Q: What does r2SCAN+rVV10 give for Ba3Sr4O7 in R-3m, No. 166?
A: The volume is 19 A^3/atom.

Task: estimate the GGA-PBEsol result for V2InC in P63/mmc, No. 194.
Answer: volume 13 A^3/atom

Task: estimate the r²SCAN result for Sr7Ag3 in P63mc, No. 186.
Answer: volume 41 A^3/atom

Task: estimate the r²SCAN result for Rh6AgGa5 in Cmmm, No. 65.
Answer: volume 14 A^3/atom

Q: What does r2SCANh give for Mg16Sn8Ge8BiP31 in P1, No. 1?
A: The volume is 24 A^3/atom.

Q: What does r²SCAN give for Sr4Sn11MoO16 in P1, No. 1?
A: The volume is 19 A^3/atom.

Task: estimate the r²SCAN result for Cs3Ca2I2Cl5 in I4/mmm, No. 139.
Answer: volume 37 A^3/atom

Task: estimate the r²SCAN result for Nb2Sn in I4/mmm, No. 139.
Answer: volume 19 A^3/atom

Task: estimate the r²SCAN result for Eu3InO in Pm-3m, No. 221.
Answer: volume 25 A^3/atom

Task: estimate the r²SCAN result for GaSiSe in R-3m, No. 166.
Answer: volume 24 A^3/atom

Q: What does r2SCAN+U give for Tl2Ni3F8 in C2/m?
A: The volume is 16 A^3/atom.

Q: What does GGA-PBEsol give for RbRe3As2 in C2/m, No. 12?
A: The volume is 21 A^3/atom.

Task: estimate the r²SCAN result for Fe3Pd13 in Amm2.
Answer: volume 15 A^3/atom

Task: estimate the r²SCAN result for V20GaSi4C7 in Cmm2.
Answer: volume 11 A^3/atom

Task: estimate the r2SCAN+U result for Ni2InSbO6 in R3, No. 146.
Answer: volume 11 A^3/atom

Task: estimate the r²SCAN result for NiGaSn in Cmce, No. 64.
Answer: volume 17 A^3/atom